r2SCAN meta-GGA gives RbV₅S₈ (space group #8) an average electron effective mass of 2.10 m_0.
r2SCAN+rVV10 shifted to the HSE06 gap gives C11H13N5 (space group P-1) a lowest photon energy with direct absorption coefficient α_dir ≥ 1 μm⁻¹ of 5.26 eV, a calculated absorption onset relative to the band gap of 0.03 eV, a lowest photon energy with direct absorption coefficient α_dir ≥ 10 μm⁻¹ of 6.01 eV, an absorption coefficient at 589 nm from direct transitions of 0.00 per μm and a limiting efficiency of a 0.5-micrometre-thick solar cell based on the direct absorption spectrum of 0.0 %.
r2SCAN meta-GGA predicts that Ba3Np2N6 (space group I4/mmm) has a barium 5p occupation number per atom of 5.9, a normalized first moment of the occupied Ba 5p projected density of states about EF of -12.10 eV, a neptunium 6d occupation number per atom of 2.2, a normalized first moment of the occupied Np 6d projected density of states about EF of -3.02 eV, a neptunium 5f occupation number per atom of 3.9 and a normalized first moment of the occupied Np 5f projected density of states about EF of -1.24 eV.
r2SCAN meta-GGA gives MgAgAl (space group #74) a principal EFG component Vzz at the Mg site of -0.31 ×10²¹ V/m², a (Vxx − Vyy)/Vzz at the Mg site of 0.69, an absolute value of the nuclear quadrupole coupling constant of magnesium of 1.48 MHz, a highest-frequency Mg NQR line of 0.413 MHz, a principal EFG component Vzz at the Ag site of -3.51 ×10²¹ V/m² and a (Vxx − Vyy)/Vzz at the Ag site of 0.14.